First-principles data

pre-reactive complex for gas-phase ligand exchange between InF3 and BBr3 to form InBrF2 and BBr2F, total electron spin 0 | ωB97X-D3(BJ) | r_B–F (bond formed during the reaction): 3.96 Å | Mayer bond index of the B-F bond that the reaction creates: 0.00
an intermediate of the gas-phase ligand exchange WH3F3 + BH3 → WH4F2 + BH2F, singlet, with both the old and the new bonds | ωB97X-D3(BJ) | r_B–F (bond formed during the reaction): 1.53 Å | Mayer bond index of the B-F bond that the reaction creates: 0.64
first-order saddle point on the gas-phase ligand-exchange pathway from WH(O)F3 + BH3 to WH2(O)F2 + BH2F, 2-step reaction in the singlet state, step 2 | ωB97X-D3(BJ) | r_B–F (bond formed during the reaction): 1.34 Å | Mayer bond index of the B-F bond that the reaction creates: 1.04